First-principles data

We ran r²SCAN on the (100) HfPt2Si2 surface in I4/mmm (7.9-Å-thick slab) and found that its calculated E_gap is 0.0 eV.